DFT results

wurtzite gallium nitride, Zn incorporated on the Ga sublattice next to a Ga-site vacancy (ZnGa–VGa), charge -1, spin 3/2, about C1 symmetry, nucleus: Ga with 4 N at 1.90 to 1.97 Å, 1.9 Å from the atom with the most spin
functional: PBEsol on HSE06 geometries
remark: the isotropic part lacks core polarization
isotropic hf interaction constant a of ⁶⁹Ga: -31.8 MHz
b(⁶⁹Ga) (axial hf term, A∥ = a + 2b): 0.48 MHz

β-Ga2O3 (space group C2/m), Ca on Ga's site next to interstitial Ga, charge +1, spin 1/2, on the Ga site with 6 O at a mean 2.00 Å, about C1 symmetry, nucleus: Ga with 4 O at 1.82 to 2.12 Å and 1 Ga at 2.47 Å, part of the defect and with the most spin
functional: r²SCAN on HSE06 geometries
remark: this charge is never the stable one; the isotropic part lacks core polarization; in a test radical the isotropic part was over 25% off the all-electron value
isotropic hf interaction constant a of ⁶⁹Ga: 2070 MHz
b(⁶⁹Ga) (axial hf term, A∥ = a + 2b): 69.0 MHz